When C2 Hg1 In1 Sc1 (space group No. 115) is calculated with PBE, the lowest zone-center optical phonon frequency (negative if imaginary) is -74.46 1/cm. When TiMoS4 (space group P-6m2) is calculated with PBE+D3(BJ), the lowest zone-center optical phonon frequency (negative if imaginary) is 34.00 1/cm. When Br1 Na1 Si1 Sr2 (space group No. 99) is calculated with PBEsol, the lowest zone-center optical phonon frequency (negative if imaginary) is 37.30 1/cm. We ran PBEsol on MoRu (space group P-6m2) and found that its lowest zone-center optical phonon frequency (negative if imaginary) is 140.0 1/cm. When Al1 Ga1 In1 Sb3 (space group No. 156) is calculated with PET-OMat-S (machine-learned potential), the lowest zone-center optical phonon frequency (negative if imaginary) is 33.08 1/cm. We ran PET-MAD-S 1.6 (machine-learned potential) on Al1 Ga2 Sb3 (space group No. 156) (+2% biaxial strain parallel to (10-10), zero out-of-plane strain) and found that its lowest zone-center optical phonon frequency (negative if imaginary) is 30.92 1/cm. We ran MACE-MPA-0 (machine-learned potential) on Hf2 O9 Sn1 Sr3 (space group No. 164) and found that its lowest zone-center optical phonon frequency (negative if imaginary) is -107.0 1/cm. When a sheet of C (+0.5% uniaxial strain in its plane, at right angles to a shortest lattice vector) is calculated with PW91, the lowest zone-center optical phonon frequency (negative if imaginary) is 814.6 1/cm. When NaCl-type HfC (+2% [001] uniaxial strain) is calculated with PBEsol, the lowest zone-center optical phonon frequency (negative if imaginary) is 400.8 1/cm. When CsKO (space group F-43m) (+0.8% biaxial strain in the (111) plane) is calculated with LDA, the lowest zone-center optical phonon frequency (negative if imaginary) is 131.1 1/cm and the mean clamped-ion dielectric constant is 4.070. We ran PET-OMAD-S (machine-learned potential) on Ga1 N1 (+1.2% [1-100] uniaxial strain) and found that its lowest zone-center optical phonon frequency (negative if imaginary) is 132.4 1/cm. We ran r²SCAN on ScAlN2 (space group P3m1) (at 5 GPa) and found that its lowest zone-center optical phonon frequency (negative if imaginary) is 215.7 1/cm, its mean clamped-ion dielectric constant is 5.384, its direction-averaged n(0) is 2.320 and its extraordinary minus ordinary refractive index is -0.015. We ran EAM (force field) on Co1 Fe2 Pt1 (space group No. 65) and found that its lowest zone-center optical phonon frequency (negative if imaginary) is 82.76 1/cm. We ran PET-OMat-S+D3(BJ) (machine-learned potential) on Hg1 S1 Te1 Zn1 (space group No. 25) (applied [100]–[001] shear of +4.5%) and found that its lowest zone-center optical phonon frequency (negative if imaginary) is 30.19 1/cm. When In4 S3 Se1 (space group No. 6) is calculated with PBEsol, the lowest zone-center optical phonon frequency (negative if imaginary) is 37.45 1/cm, the mean clamped-ion dielectric constant is 11.39 and the direction-averaged n(0) is 3.376. When As1 B1 In1 N1 (space group No. 187) is calculated with r2SCAN+D3(BJ), the lowest zone-center optical phonon frequency (negative if imaginary) is 29.72 1/cm. We ran PBE on B2 AuZn (ε_biax = -1% in the (001) plane) and found that its lowest zone-center optical phonon frequency (negative if imaginary) is 127.5 1/cm. When As3 Ga1 In3 Sb1 (space group No. 25) is calculated with PBEsol, the lowest zone-center optical phonon frequency (negative if imaginary) is 39.63 1/cm. We ran PBEsol on Ge7 Si1 (space group No. 25) (ε_biax = +3% in the (100) plane) and found that its lowest zone-center optical phonon frequency (negative if imaginary) is 73.22 1/cm. When Al2 In1 N5 Sc2 (space group No. 166) is calculated with PBE, the lowest zone-center optical phonon frequency (negative if imaginary) is 107.3 1/cm. We ran SevenNet-l3i5 (machine-learned potential) on N2 Ta1 V1 (space group No. 25) and found that its lowest zone-center optical phonon frequency (negative if imaginary) is -77.93 1/cm. We ran PBE on RuNiAl2 (space group P4/mmm) (+0.8% uniaxial strain along [001]) and found that its lowest zone-center optical phonon frequency (negative if imaginary) is 158.0 1/cm. We ran RPBE on cubic BAs (space group No. 216) (ε_biax = -0.8% in the (001) plane) and found that its lowest zone-center optical phonon frequency (negative if imaginary) is 681.8 1/cm. When Ag1 Li2 Sn1 (space group No. 216) is calculated with LDA, the lowest zone-center optical phonon frequency (negative if imaginary) is 133.0 1/cm. When I2 K1 Tl1 (space group No. 164) is calculated with PBEsol, the lowest zone-center optical phonon frequency (negative if imaginary) is 41.21 1/cm, the mean clamped-ion dielectric constant is 4.157 and the direction-averaged n(0) is 2.039. We ran PBEsol on anti-K2NiF4-type Sr4Sb2O and found that its lowest zone-center optical phonon frequency (negative if imaginary) is -40.01 1/cm. When Al1 B2 N2 P1 (space group No. 8) (-1% [001] uniaxial strain) is calculated with PET-MAD-S 1.6+D3(BJ) (machine-learned potential), the lowest zone-center optical phonon frequency (negative if imaginary) is 184.5 1/cm. When Hf1 Ni2 Sn2 Ti1 (space group No. 31) (ε_biax = +3% in the (100) plane) is calculated with PET-MAD-S 1.6 (machine-learned potential), the lowest zone-center optical phonon frequency (negative if imaginary) is 71.99 1/cm. We ran GFN1-xTB (tight binding) on Al3 In1 P4 (space group No. 215) (uniaxially strained by +1% along [001], zero transverse strain) and found that its lowest zone-center optical phonon frequency (negative if imaginary) is 80.03 1/cm. When La1 Rh1 Si3 (space group No. 107) (applied [100]–[001] shear of +3.6%) is calculated with r²SCAN, the lowest zone-center optical phonon frequency (negative if imaginary) is 126.4 1/cm. When Ag1 Cu1 Se1 (space group No. 63) (applied [001]–[100] shear of +5.4%) is calculated with MACE-MPA-0+D3(BJ) (machine-learned potential), the lowest zone-center optical phonon frequency (negative if imaginary) is 35.67 1/cm. We ran PET-MAD-S 1.6 (machine-learned potential) on hcp Ti (ε_biax = +0.8% in the (0001) plane) and found that its lowest zone-center optical phonon frequency (negative if imaginary) is 115.5 1/cm.